First-principles data

SmThN2 (space group R-3m) / r²SCAN / coherence length ξ of the defect-free superconductor calculated with the r2SCAN functional: 830 nm / λL (clean limit, r2SCAN): 46 nm / twice the first moment of the Eliashberg function α²F(ω) in r2SCAN: 503 meV² / logarithmic moment ω_log of the Eliashberg spectral function at the r2SCAN level: 27.5 meV / Bc(0 K): 7 mT
Ga1 La1 Se2 (space group Pm, No. 6) / r²SCAN / magnetic moment per atom: 0.00 Bohr magnetons per atom
LaAgZnAs2 (space group P2/m) / r2SCAN+rVV10 / magnetic moment per atom: 0.00 Bohr magnetons per atom
Ba1 Bi2 Cd1 (space group I4/mmm, No. 139) / r2SCAN+rVV10 / crystal density: 8.29 g/cm^3 / E_compound − E_competing phases: -16 meV atom⁻¹ / cohesion energy: 2.83 eV atom⁻¹ / density of states at the Fermi energy: 0.16 per eV per atom [lab value: density 8.27 g/cm³ (SrZnBi2 type, single crystal, X-ray density, X-ray diffraction)]